First-principles data

1. Cs<sub>3</sub>AgBr<sub>4</sub> (Pm-3m, #221): PET-OMAD-S (machine-learned potential) θ<sub>D</sub> from elastic constants 118.4 K
2. Li<sub>2</sub>CdGeBr<sub>6</sub> (R3, #146): optB88-vdW θ<sub>D</sub> from elastic constants 181.1 K
3. MgCd2S3 (Immm): DFT-r2SCAN θ<sub>D</sub> from elastic constants 363.8 K
4. ReNi<sub>5</sub> (Cmmm, #65): DFT-PBEsol θ<sub>D</sub> from elastic constants 461.7 K
5. CsKRbLaI<sub>6</sub> (R3, #146): DFT (LDA) θ<sub>D</sub> from elastic constants 73.54 K
6. PtZnAg2 (P-6m2): DFT-PBEsol θ<sub>D</sub> from elastic constants 263.5 K
7. Rb2LaBiTe2S2 (P2/m): PET-OMAD-S (machine-learned potential) θ<sub>D</sub> from elastic constants 173.4 K
8. In5N2AsSb2 (Cm): DFT-PBEsol θ<sub>D</sub> from elastic constants 228.6 K
9. CsAg<sub>2</sub>ScP<sub>2</sub>O<sub>8</sub> (P-3m1, #164): HSE12 θ<sub>D</sub> from elastic constants 400.4 K
10. BaPb<sub>3</sub>Se<sub>4</sub> (Cmmm, #65): DFT (LDA) θ<sub>D</sub> from elastic constants 202.2 K
11. Li<sub>4</sub>BaSb<sub>2</sub> (R-3m, #166): DFT-PBEsol θ<sub>D</sub> from elastic constants 279.1 K
12. Nb3Si5As (C2): DFT-PBEsol θ<sub>D</sub> from elastic constants 640.5 K
13. Ca<sub>2</sub>VO<sub>3</sub> (C2/m, #12): DFT-PBEsol θ<sub>D</sub> from elastic constants 682.1 K
14. AgCu<sub>2</sub>VSe<sub>4</sub> (P-42m, #111): HISS+SOC θ<sub>D</sub> from elastic constants 194.9 K
15. Li<sub>2</sub>TlBiBr<sub>6</sub> (R-3, #148): DFT-PBEsol θ<sub>D</sub> from elastic constants 133.4 K
16. La<sub>2</sub>ZnO<sub>4</sub> (I4/mmm, #139): BEEF-vdW θ<sub>D</sub> from elastic constants 383.5 K
17. Hf<sub>2</sub>MoAg (P4/mmm, #123): DFT-PBEsol θ<sub>D</sub> from elastic constants 255.4 K
18. ScInCdAl (Pmmm, #47): DFT-PBEsol θ<sub>D</sub> from elastic constants 343.6 K
19. ScBiS<sub>3</sub> (P2<sub>1</sub>/m, #11): DFT-PBEsol θ<sub>D</sub> from elastic constants 219.8 K
20. NbMo (Cmmm): PET-OMAD-S (machine-learned potential) θ<sub>D</sub> from elastic constants 327.3 K [experimental value: Nb0.5Mo0.5 (alloy, bcc, Im-3m): Debye temperature 380 K (calorimetric)]
21. TaNb2Cr2Mo (Cmmm): DFT-PBEsol θ<sub>D</sub> from elastic constants 373.8 K
22. HfPtSn<sub>2</sub>S<sub>8</sub> (C2/m, #12): DFT-PBEsol θ<sub>D</sub> from elastic constants 260.4 K
23. Ga<sub>4</sub>AlP<sub>5</sub> (Imm2, #44): PET-OMat-S (machine-learned potential) θ<sub>D</sub> from elastic constants 438.7 K
24. CaLuZn (I4mm, #107): DFT-PBEsol θ<sub>D</sub> from elastic constants 234.5 K